Simulation summary

tetragonal perovskite bismuth cobaltite, transition: Néel by r²SCAN+U fit to orders => Curie-Weiss temperature by the fit to orders -651 K, magnon bandwidth by the fit to orders 72 meV, magnon speed by the fit to orders 28.5 km/s
MnFe2Cl7 in P-1, #2, transition: Curie by r²SCAN+rVV10 fit to orders => Curie-Weiss temperature by the fit to orders -189 K
V2SeS in P-6m2, transition: Néel by r²SCAN+rVV10 fit to orders => Curie-Weiss temperature by the fit to orders -1479 K
CdGaCrF5 in Pmmm, #47, transition: Néel by r²SCAN+U fit to orders => Curie-Weiss temperature by the fit to orders -131 K, magnon bandwidth by the fit to orders 14 meV, magnon speed by the fit to orders 8.7 km/s
TlFeO2 in R-3c, #167, transition: Néel by r²SCAN+U fit to orders => Curie-Weiss temperature by the fit to orders -1299 K, magnon bandwidth by the fit to orders 126 meV, magnon speed by the fit to orders 43.8 km/s
MnFe(BO3)(CO3) in P2/c, #13, transition: Néel by r²SCAN+U fit to orders => Curie-Weiss temperature by the fit to orders -351 K, magnon bandwidth by the fit to orders 39 meV, magnon speed by the fit to orders 11.6 km/s
MnRhO3 in R3, #146, transition: Curie by r²SCAN+U fit to orders => Curie-Weiss temperature by the fit to orders 771 K
VCO3 in R-3c, #167, transition: Curie by r²SCAN+U fit to orders => Curie-Weiss temperature by the fit to orders 15 K, magnon bandwidth by the fit to orders 8 meV, spin-wave stiffness by the fit to orders 9 meV Å²
CsCoCl3 in P63/mmc by r²SCAN+U+rVV10 fit to orders => Curie-Weiss temperature by the fit to orders -32 K; vs experiment: Curie-Weiss temperature -100 K
Rb2Mn3Te4 in Ibam, transition: Néel by r²SCAN+rVV10 fit to orders => Curie-Weiss temperature by the fit to orders -1248 K, magnon bandwidth by the fit to orders 95 meV, magnon speed by the fit to orders 18.5 km/s
CsNiO2 in C2/c, #15, transition: Néel by r²SCAN+U fit to orders => Curie-Weiss temperature by the fit to orders 0.0 K
K5Co2F12 in C2/m, transition: Curie by r²SCAN+U fit to orders => Curie-Weiss temperature by the fit to orders -5 K